Calculated properties

PBEsol predicts that hexagonal HfN in P63/mmc ([0001] axis strained uniaxially by +2.4%) has a lattice constant a of 3.116 Å, a lattice constant c of 5.530 Å, a density of 13.75 g/cm³, a mean distance to the nearest neighbour of 2.269 Å, a shortest distance from N to its first shell of neighbours of 2.269 Å and a longest distance from N to its first shell of neighbours of 2.269 Å. In the lab, unstrained HfN (Fm-3m) shows a density of 14 g/cm³ (theoretical density).